DFT results

[PET-OMat-S (machine-learned potential)] Pt₄MoNbSi₆ (space group Pm), substitutional Pd on the Pt site (PdPt) (site 3 of 4), 1 of 8 replaced: ΔE_sub = 0.34 eV